First-principles data

α-TeO2, substitutional P impurity at the O site by DFT-r2SCAN (remark: this charge state isn't settled) → local moment on the P atom (charge +4, in its PAW sphere) -0.01 μB, local moment on the P atom (charge +2, in its PAW sphere) 0.02 μB